{"compound": "diamond-cubic Ge", "space_group": "Fd-3m", "system": "C on Ge's site next to a vacancy of Ge, at the measured lattice, charge -2, spin 1, about Cs symmetry, nucleus: Ge with 4 Ge at 2.44 to 2.48 Å, 3.55 Å from the atom with the most spin, mean of 2 alike", "method": "PBEsol on HSE06 geometries", "remark": "the isotropic part lacks core polarization", "isotropic hyperfine coupling A_iso of the ⁷³Ge nucleus [MHz]": -5.88, "⁷³Ge axial hyperfine parameter b (defined by A∥ = a + 2b) [MHz]": -1.06}